crystal, case, functional, remark, result
single Ir impurity atom in densified SiO2 glass, "charge state 0, ground-state site in each structural model, averaged over models", r2SCAN+rVV10 on r2SCAN geometries, not checked against measurements; the glass is a bond-switching model, solution energy with bulk iridium as the reference state 4.79 eV; solution energy referenced to the isolated Ir atom -2.79 eV
the reaction Si3H8* → SiH3SiHSiH3* + H* on Si-terminated PtSi(011) (axes b < a < c) precovered with 4.4 PF3 per nm², 1.58 nm² cell, harmonic transition-state theory on optB88-vdW//rev-vdW-DF2, "the same calculation in rev-vdW-DF2 missed its lab check on clean surfaces' barriers; the layer has a lower arrangement that the search missed; the search may have missed a lower arrangement of the layer; may be too fast, as any rise to the separated fragments isn't counted", "log₁₀ of the forward rate constant k_f (s⁻¹) at 200 °C 8.2; log₁₀ of the forward rate constant k_f (s⁻¹) at 300 °C 8.6; log₁₀ of the forward rate constant k_f (s⁻¹) at 400 °C 9.0; log₁₀ of the reaction probability per gas-surface collision at 300 °C, without blocking by the layer -1.8"